{"compound": "GaCu2Te3", "space_group": "Cc, No. 9", "method": "Boltzmann equation in the hybrid HSE06", "HSE06-BTE average phonon linewidth normalized by frequency at 300 K [%]": 1.21}
{"compound": "Na2Ni3P2O10H2", "space_group": "C2/m, No. 12", "method": "Boltzmann equation in the hybrid HSE06", "HSE06-BTE average phonon linewidth normalized by frequency at 300 K [%]": 10.17}
{"compound": "MgCuP2O7", "space_group": "P2_1/c, No. 14", "system": "temperature: 300", "method": "Boltzmann equation in the hybrid HSE06", "HSE06-BTE average phonon linewidth normalized by frequency at 300 K [%]": 2.10, "off-diagonal fraction κOD/κL at 300 K from phonon Boltzmann transport at the HSE06 level [%]": 18.28}
{"compound": "Mn2SrP2", "space_group": "I4/mmm, No. 139", "system": "temperature: 300", "method": "Boltzmann equation in the hybrid HSE06", "HSE06-BTE average phonon linewidth normalized by frequency at 300 K [%]": 1.76, "off-diagonal fraction κOD/κL at 300 K from phonon Boltzmann transport at the HSE06 level [%]": 3.32}
{"compound": "AlVO3", "space_group": "R-3", "system": "temperature: 300", "method": "Boltzmann equation in the hybrid HSE06", "HSE06-BTE average phonon linewidth normalized by frequency at 300 K [%]": 0.98, "off-diagonal fraction κOD/κL at 300 K from phonon Boltzmann transport at the HSE06 level [%]": 2.08}
{"compound": "CdTl2GeTe4", "space_group": "I-42m, No. 121", "method": "Boltzmann equation in the hybrid HSE06", "HSE06-BTE average phonon linewidth normalized by frequency at 300 K [%]": 18.03}
{"compound": "BaMn2O9As2", "space_group": "C2, No. 5", "system": "temperature: 300", "method": "Boltzmann equation in the hybrid HSE06", "HSE06-BTE average phonon linewidth normalized by frequency at 300 K [%]": 1.95, "off-diagonal fraction κOD/κL at 300 K from phonon Boltzmann transport at the HSE06 level [%]": 7.42}
{"compound": "delafossite CuYO2", "space_group": "R-3m, No. 166", "system": "temperature: 300", "method": "Boltzmann equation in the hybrid HSE06", "HSE06-BTE average phonon linewidth normalized by frequency at 300 K [%]": 1.54, "off-diagonal fraction κOD/κL at 300 K from phonon Boltzmann transport at the HSE06 level [%]": 0.45}
{"compound": "trirutile-type nickel tantalate", "system": "temperature: 300", "method": "Boltzmann equation in the hybrid HSE06", "HSE06-BTE average phonon linewidth normalized by frequency at 300 K [%]": 3.50, "off-diagonal fraction κOD/κL at 300 K from phonon Boltzmann transport at the HSE06 level [%]": 9.00}
{"compound": "BaGe4O9", "space_group": "P321", "method": "Boltzmann equation in the hybrid HSE06", "HSE06-BTE average phonon linewidth normalized by frequency at 300 K [%]": 1.40}
{"compound": "GdScO3", "space_group": "Pnma", "system": "temperature: 300", "method": "Boltzmann equation in the hybrid HSE06", "HSE06-BTE average phonon linewidth normalized by frequency at 300 K [%]": 3.07, "off-diagonal fraction κOD/κL at 300 K from phonon Boltzmann transport at the HSE06 level [%]": 12.14}
{"compound": "Y4C2F", "space_group": "R-3m, No. 166", "system": "temperature: 300", "method": "Boltzmann equation in the hybrid HSE06+D3", "HSE06-BTE average phonon linewidth normalized by frequency at 300 K [%]": 4.48, "off-diagonal fraction κOD/κL at 300 K from phonon Boltzmann transport at the HSE06 level [%]": 4.59}
{"compound": "CrSbO4 (chromium antimonate)", "space_group": "Cmmm, No. 65", "system": "temperature: 300", "method": "Boltzmann equation in the hybrid HSE06", "HSE06-BTE average phonon linewidth normalized by frequency at 300 K [%]": 0.60, "off-diagonal fraction κOD/κL at 300 K from phonon Boltzmann transport at the HSE06 level [%]": 0.00}
{"compound": "BaMnTeO6", "space_group": "P312", "system": "temperature: 300", "method": "Boltzmann equation in the hybrid HSE06", "HSE06-BTE average phonon linewidth normalized by frequency at 300 K [%]": 0.83, "off-diagonal fraction κOD/κL at 300 K from phonon Boltzmann transport at the HSE06 level [%]": 1.61}
{"compound": "InCrTeO6", "space_group": "P321", "system": "temperature: 300", "method": "Boltzmann equation in the hybrid HSE06", "HSE06-BTE average phonon linewidth normalized by frequency at 300 K [%]": 0.82, "off-diagonal fraction κOD/κL at 300 K from phonon Boltzmann transport at the HSE06 level [%]": 2.79}
{"compound": "tetradymite (Bi2Te2S)", "space_group": "R-3m, No. 166", "system": "temperature: 300", "method": "Boltzmann equation in the hybrid HSE06+D3", "HSE06-BTE average phonon linewidth normalized by frequency at 300 K [%]": 2.14, "off-diagonal fraction κOD/κL at 300 K from phonon Boltzmann transport at the HSE06 level [%]": 4.34}